First-principles data

crystal; symmetry; system; method; remark; result
aqueous deprotonation with ligand loss [SrCl(H2O)7]⁺ → [SrCl(OH)(H2O)5] + H2O + H⁺; -; -; ωB97M-V/SMD//B3LYP-D4 with 12 explicit outer waters; "this method missed its lab check; the method's mean absolute error on like measurements is 1.6 log units"; "pKa at 25 °C 15.4; standard Gibbs energy of reaction at 25 °C 87.6 kJ/mol"
HBr-mediated Ga–N bond scission in the GaN model cluster GaCl2(H2O)-NH2 in water; -; microsolvated by 3 additional H2O, c(preassociated etchant) = 1 mol/L, entering ligand first adds to the metal center; ωB97M-V/SMD//B3LYP-D4; "this method missed its lab check; the metal has fewer neighbors than in many solids, so may react far more easily than its film; the metal may hold too few waters; ωB97M-V's barriers on metals are below measured ones"; "gas-phase electronic part of the Gibbs energy barrier at 25 °C 50.8 kJ/mol; continuum solvation part of the Gibbs energy barrier at 25 °C 4.2 kJ/mol; zero-point part of the Gibbs energy barrier at 25 °C -6.9 kJ/mol; thermal enthalpy part of the Gibbs energy barrier at 25 °C -2.0 kJ/mol; entropic (-TΔS) part of the Gibbs energy barrier at 25 °C 4.7 kJ/mol"
alpha-cristobalite SiO2 (101) surface carrying 4.9 × 10¹⁴ NH2/cm²; -; "band of the rock of CH3 bonded to Si (the 2nd highest in wavenumber of 3 such; 2 modes per cell) at the reacting site after the step N-H* + SiMe3(NMe2) → N-SiMe3* + HNMe2, supercell cross-section 1.6 nm²"; r2SCAN+rVV10; "such values missed their lab check in r2SCAN+rVV10; one of several forms of this termination; the product may have lower forms"; "harmonic wavenumber of the band's lowest mode 759 cm-1; harmonic wavenumber of the band's highest mode 785 cm-1"
dimerized Si(100)-(2×1) surface saturated with one H atom per dimer atom; -; SiHCl3 adsorbed, simulation cell cross-section 1.18 nm²; r2SCAN+rVV10; not checked against measurements; molecular adsorption energy (negative if bound) -0.30 eV
a shorted capacitor of polar (Pca21) Hf0.5Zr0.5O2 (001) between N-ended VN(111) electrodes; -; 8 cation planes thick, ordered alloy, rock-salt VN strained to fit the film, abrupt single-domain model, polarization counted from cubic fluorite, planes counted from the interface that the polarization points away from; r2SCAN+rVV10; "not checked against measurements; an electrode reconstructed"; "density of states at the Fermi level in cation plane 1 0.0086 per eV per cation; density of states at the Fermi level in cation plane 2 0.00036 per eV per cation; density of states at the Fermi level in cation plane 3 2.6e-05 per eV per cation; density of states at the Fermi level in cation plane 4 2.5e-06 per eV per cation; density of states at the Fermi level in cation plane 5 9.3e-06 per eV per cation; density of states at the Fermi level in cation plane 6 9.6e-05 per eV per cation"
P6₃mc phase of ZnO with 2.08% of its zinc atoms replaced by germanium (8.8×10²⁰ cm⁻³); -; periodically repeated neutral dopants, lattice constants fixed at the undoped r2SCAN values, no SOC; DFT-r2SCAN; not checked against measurements; Fermi level above the conduction band edge (undoped host with as many electrons in jellium) 1.481 eV
amorphous Al2O3 with 7.2 OH/nm²; -; butyl(dimethylamino)dimethylsilane adsorbed, at a gas pressure of 10 Pa, in a 2.22 nm² simulation cell; transition-state theory on HSE06-D3(BJ)//r2SCAN+rVV10; "not checked against measurements; one patch of a glass that a learned potential made; the slab has a lower form"; log10 of the equilibrium fractional coverage by the intact molecule, ignoring reactions (250 °C) -4.1
amorphous In-Ga oxide (In:Ga = 1:5); -; "H atom (neighbours Ga at 1.66 Å (which has 4 O), Ga at 1.77 Å (4 O); nearest O at 2.62 and 2.66 Å) at an O vacancy holding one H (charge 0; as H on metal; the missing O was bonded to 3 Ga; nearest metals Ga at 1.8 Å, Ga at 1.8 Å, Ga at 2.4 Å, Ga at 3.4 Å and Ga at 3.5 Å)"; LAK on r2SCAN geometries; "a learned potential made the glass; this form is never the stable one in HSE06"; net s spin on the atom (in its PAW sphere) 0.001 electrons
an O vacancy in amorphous In-Ga oxide (In:Ga = 3:1); -; Fermi level at the conduction band minimum, against ½O2; HSE06 (relaxed in HSE06); "a learned potential made the glass; not checked against measurements; some of its traps are shallow in r2SCAN, and may ionise in a larger cell"; standard deviation over sites of the formation energy (charge 0) 0.42 eV
β-N4Si3; P6_3/m; Ge on the Si site adjacent to a missing N atom (GeSi–VN), N site type: 3 × Si at mean 1.74 Å, spin polarization 0 μB at q = -1 and 1 μB at q = -2, metastable minimum used for q = -1; DD-r2SCAN + one-dimensional multiphonon theory with HSE06 coupling; "from an extrapolated curve; such values missed their lab check badly, and real capture can be far faster"; direct multiphonon capture cross-section at 300 K (electron capture at charge -1) 8.7e-20 cm²
gas-phase dissociative electron attachment e⁻ + GeCl(OMe) → Ge(OMe) + Cl⁻; -; -; CCSD(T)//ωB97X-D3(BJ); not checked against measurements; thermochemical threshold energy at 0 K 0.75 eV
Sr + La system (two neutral atoms in free space); -; lowest-lying state found, unrestricted orbitals; scalar-relativistic LDA; unlike r2SCAN's; "net number of unpaired spins (1.5 Å apart) 3; net number of unpaired spins (2.2 Å apart) 1; net number of unpaired spins (2.4 Å apart) 1"